First-principles data

| Compound | Case | Theory | Remark | Result |
|---|---|---|---|---|
| non-crystalline InGaZnO₄ formed by cooling at 3 kelvin per picosecond | O atom (bonded to 1 In and 2 Ga; 3.16 Å from the defect) at an O vacancy (charge +2; the missing O was bonded to 1 In, 1 Ga and 1 Zn; nearest metals Ga at 2.2 Å, In at 2.3 Å, Zn at 2.3 Å, Zn at 2.7 Å and Zn at 3.2 Å) | r2SCAN meta-GGA | not checked against measurements; a learned potential made the glass; without the cell's charged background, about 0.2 eV higher per unit of positive charge; with the core hole its sign may differ | initial-state O 1s core-level binding energy shift relative to the O average in the defect-free film -0.09 eV; change in the atom's initial-state O 1s binding energy on introducing the defect 0.14 eV |
| SiO₂(101) (α-cristobalite, 4.9 single silanols/nm²) | band of the symmetric C-H stretch of CH3 bonded to Ga (2 modes per cell) at the reacting site after the step O-H* + GaMe3 → O-GaMe2* + CH4, slab model with a cell area of 1.6 nm² | r²SCAN+rVV10 | such values missed their lab check in r2SCAN+rVV10; the product may have lower forms | intensity-weighted ⟨ν̃_harm⟩ 3025 1/cm; anharmonic vibrational frequency in the Morse approximation 2898 1/cm; harmonic frequency of the deuterated isotopologue (D replacing H) 2171 1/cm |